Computed values

ScZn2Ga2 (I4/mmm) by HISS → density of states N(E) averaged over approximately EF ± 0.2 eV 0.168 states/eV per atom
orthorhombic Ag-Zn-Ga compound Ag7Zn2Ga2 (Imm2), (010) surface, 5.9 Å thick by r2SCAN (remark: doubtful) → density of states N(E) averaged over approximately EF ± 0.2 eV 0.259 states/eV per atom